Calculated properties

With ωB97X-D3(BJ), we obtain for the gas-phase protolysis MoO2Cl2 + N2H4 → MoO2(NH2NH)Cl + HCl a Mo–Cl interatomic distance for the bond that reacts in the first reactant of 2.24 Å, a Mayer bond order of the reacting Mo-Cl bond in the first reactant of 1.00, a Hirshfeld charge of Mo in the first reactant of 0.89 e, a r(H-N) for the reacting bond of reactant 2 of 1.02 Å and a Mayer bond order (MBO) of the reactive H–N bond in the second reactant of 0.99. Calculations on a slab model of the tetragonal ZrO2 (112) surface (P42/nmc, free-standing, 8 cation layers) (hkl in the 3.6 × 3.6 × 5.2 Å cell setting, 1 NH3/37 Å² adsorbed on each face) with r2SCAN on r2SCAN+rVV10 geometries (remark: not checked against measurements) yield an energy of the parent bulk crystal relative to the bulk monoclinic (P21/c) phase of 79.8 meV per cation. Calculations on B–O scission by HF(aq) + H3O⁺(aq) in borosilicate glass modeled as the BF2–OSi(OH)3 cluster (with 3 extra water molecules treated explicitly, 1 mol L⁻¹ preassembled etchant, via an associative pathway) with ωB97M-V/SMD//B3LYP-D4 (remark: this method missed its lab check; no saddle was found, so a constrained structure stands in for it) yield a relative Gibbs energy of TS3 (B-O scission, 25 °C, separated reactants = 0) of 37.7 kJ mol⁻¹. Calculations on Ce-doped monoclinic HfO2 (P21/c, 12.5% of cation sites) with the dopants successively filling adjacent cation planes perpendicular to the a axis of the polar phase (supercell of Hf28Ce4O64, σij = 0 for all components) with DFT (LDA) (remark: not checked against measurements) yield a mean high-frequency relative permittivity of 5.32.